Calculated properties

- Lu₃AlN₂ in P6₃/mmc, No. 194: r2SCAN elastic shear modulus 91 GPa, Young's modulus 218 GPa
- A15 Mo3Ga in Pm-3n: r2SCAN elastic shear modulus 127 GPa, Young's modulus 326 GPa
- Sm₂(CN₂)₃ in C2/m, No. 12: r2SCAN elastic shear modulus 40 GPa, Young's modulus 107 GPa
- langasite-type Ca₃Al₃NbSi₂O₁₄: r2SCAN elastic shear modulus 50 GPa, Young's modulus 132 GPa